Simulation summary

At the r2SCAN level, Ge2OF2 in #12 shows a mean electron mass of 1.31 electron masses.
According to PBE+D3(BJ), Bi2OTe2 in #129 has a volume of 27.8 Å³ per atom.
At the PBEsol level, TiZr2O6 in #71 (4 GPa) (remark: doubtful) shows a hole mass (harmonic mean over directions) of 0.657 m_e.
At the BLYP level, MnBO3 in #148 shows a net moment of 0.20 μB per atom.
According to BKS (force field), SiO2 (silicon(IV) oxide) in #198 (ε_[110] = -1.2%, uniaxial) has an energy relative to the unstrained cell of 0.481 meV/atom and a uniaxial stress, positive in tension of -0.947 GPa.
At the SCAN level, Mg2AsI in R3m (+3% uniaxial strain along [11-20]) shows a volume of 32.0 Å³ per atom.
At the PBEsol level, Sn (elemental tin) in #194 ((11-20) plane strained biaxially by +0.8%) shows a lattice constant a of 4.641 Å, a lattice constant c of 15.22 Å, a density of 5.591 g/cm³, a mean distance to the nearest neighbour of 2.835 Å, a shortest distance from Sn to its first shell of neighbours of 2.835 Å and a longest distance from Sn to its first shell of neighbours of 2.860 Å. Experiment gives unstrained Sn (A5, I41/amd) a density of 7.3 g/cm³ (298 K).
At the PBE level, a free-standing 2D crystal of ScSb3Se2Te4 (uniaxial strain εyy = +2.4%, y in-plane and ⊥ shortest lattice vector) (remark: doubtful) shows an electron affinity of 4.14 eV.
According to HSE06@PBE, CdZnSeTe in Pm (-2% biaxial strain in the (001) plane) has a calculated smallest direct gap of 1.345 eV.
At the PBE level, Li3Zn in #139 shows a density of states within about 0.2 eV of the Fermi level of 0.398 states/eV per atom and a mean Fermi velocity of 8.176 10⁵ m/s.
At the PET-MAD-S 1.6 (machine-learned potential) level, WPb2 in P6222 shows a volume of 22.2 Å³ per atom.
At the MACE-MPA-0 (machine-learned potential) level, Fe2CoNiB4 in #6 (sheared by +1.8% between the [001] and [010] axes) shows an energy relative to the unstrained cell of 1.464 meV/atom and a shear stress of 3.332 GPa.
According to PET-OMAD-S (machine-learned potential), ordered Sc0.6Al0.4N in #12 (ε_[100] = +0.75%, uniaxial) has an energy relative to the unstrained cell of 0.742 meV/atom and a uniaxial stress, positive in tension of 3.153 GPa.
At the PET-MAD-S 1.6 (machine-learned potential) level, La2Au4GaSb in R-3m (-2.4% biaxial strain in the (10-10) plane) shows a volume of 23.7 Å³ per atom.
According to WC, Hf2MoTiO8 in #25 has a calculated band gap of 0.19 eV.
At the PBE level, TiTaSiGe in #59 shows a density of states within about 0.2 eV of the Fermi level of 0.468 states/eV per atom.